Simulation summary

* Sn2PbCaTe4 (Imma), Imma order with 46% unlike pairs: r²SCAN heat of formation -0.71 eV per atom
* CdHg3Zn3S7 (R3m): r²SCAN theoretical minimum direct band gap 0.665 eV
* Ga2Sb2NP3 (P3m1): r²SCAN density ρ 4.632 g/cc, average nearest-neighbor distance 2.326 Å, lattice parameter a 3.817 Å, length of lattice vector c 13.92 Å, average distance from the Sb site to its 4 nearest neighbors 2.581 Å
* ordered FeI2.5Br0.5 (Cm): rVV10 (remark: doubtful: the run may have ended in a false, metastable or unconverged electronic or spin state) heat of formation -0.49 eV per atom
* stannite Cu2HgGeS4 (I-42m), +2% uniaxial strain along [100]: r2SCAN+D3(BJ)+SOC theoretical VBM–CBM gap 0.30 eV [lab value: unstrained Cu2HgGeS4 (high-temperature orthorhombic, Pmn21): band gap 1.6 eV]
* Ti2Ag3 (Cmcm): r²SCAN density ρ 8.173 g/cc, average nearest-neighbor distance 2.830 Å, lattice parameter a 14.27 Å, length of lattice vector b 5.067 Å, length of lattice vector c 4.712 Å, shortest Ag nearest-neighbor distance 2.855 Å
* ordered In0.2Ga0.4Al0.4P (C222_1): SevenNet-l3i5 (machine-learned potential) GH 38.32 GPa, VRH-averaged elastic modulus E 97.50 GPa, maximum zone-centre vibrational frequency of the computational cell 423.5 cm^-1, E − E(I-4m2 ordering) -8.322 meV atom⁻¹, Poisson's ratio (Voigt–Reuss–Hill average) 0.272, theoretical Vickers hardness (Hv, empirical model) 5.786 GPa
* HfCrNaTe4 (Cm): SevenNet-0 (machine-learned potential) heat of formation -0.68 eV per atom
* TaTiPb2O6 (P4/mmm): HSE06 (remark: doubtful: it includes the strain energy of another functional's geometry) heat of formation -2.25 eV per atom
* ZrCdAl2 (P4/mmm): HSE06 heat of formation -0.41 eV per atom
* Zr3GeO8 (I-42m), at 1.5 GPa: HSE12 theoretical minimum direct band gap 6.521 eV
* CaLaGeSn (Amm2): HSE06 N(E) within ~0.2 eV of EF 0.528 states/eV per atom, average band velocity magnitude at EF 3.583 10⁵ m/s, GH 35.41 GPa, VRH-averaged elastic modulus E 87.48 GPa, Poisson's ratio (Voigt–Reuss–Hill average) 0.235, longitudinal wave speed cL in a polycrystal 4.361 km s⁻¹
* ordered W0.6Mo0.4N (Cm), +0.5% biaxial strain in the (001) plane: rSCAN N(E) within ~0.2 eV of EF 0.519 states/eV per atom
* C8H4N2 (P2_1/c), at 1.5 GPa: HSE06+D3 theoretical VBM–CBM gap 4.06 eV
* K2AlGaSe4 (C2), C2 order with 33% unlike pairs: HSE12s (remark: doubtful: it includes the strain energy of another functional's geometry) E_rel (reference: C2 ordering, 100% unlike pairs) -0.860 meV atom⁻¹
* BiSr4SbBr2 (P2_1/m): HSE06 heat of formation -1.58 eV per atom